Task: estimate the PBEsol ΔSCF on r2SCAN+rVV10 geometries result for a surface Al atom (bonded to 5 O, and to Cl of the adsorbate; 1.6 Å below the adsorbate-free surface's top heavy atom) beside reacted SiMe3Cl (split into C3H9Si (on O) and Cl (on Al)) on Al2O3(1-102) (α phase, hydroxylated, terminal OH: 4.1 nm⁻², bridging OH: 4.1 nm⁻²) (areal coverage of 0.82 per square nanometer) (remark: its lab check passed, but had no case like this; other products may be lower).
Answer: core-level Al 2p3/2 binding-energy shift (relative to the substrate's own line) 0.23 eV

Task: estimate the PBEsol ΔSCF on r2SCAN+rVV10 geometries result for a surface Al atom (bonded to 3 N, and to C of the adsorbate; 1.6 Å below the adsorbate-free surface's top heavy atom) beside reacted GaMe3 (split into C2H6Ga (on Al and F) and CH3 (on Al)) on AlN(0001) with 3/4 ML of F (1 ML = one per top-layer Al atom) (areal coverage of 1.00 per square nanometer) (remark: its lab check passed, but had no case like this; the slab has an unscreened polarization field; the slab's own field lowers the top's lines by roughly 0.55 eV against the substrate's; other products may be lower).
Answer: core-level Al 2p3/2 binding-energy shift (relative to the substrate's own line) -0.87 eV